DFT results

rVV10 run on MoSe8Ti2Zr [C2/m], isolated sheet, 2-layer-thick film finished: density of states N(E) averaged over approximately EF ± 0.2 eV = 0.431 states/eV per atom, spin polarization near EF = 21.56 %, maximum spin magnetic moment on a single atom = 1.169 Bohr magnetons
DFT-HSE06 run on CoGaHfNi [F-43m] finished: density of states N(E) averaged over approximately EF ± 0.2 eV = 0.114 states/eV per atom, spin polarization near EF = 100 %, maximum spin magnetic moment on a single atom = 1.691 Bohr magnetons
DFT-PBEsol run on Ti6Bi2N [P-3m1], (0001) surface, 19.2 Å film finished: density of states N(E) averaged over approximately EF ± 0.2 eV = 1.214 states/eV per atom
HSE03 run on Mo2V7W2(100) [C2/m], 10.8 Å slab finished: density of states N(E) averaged over approximately EF ± 0.2 eV = 0.838 states/eV per atom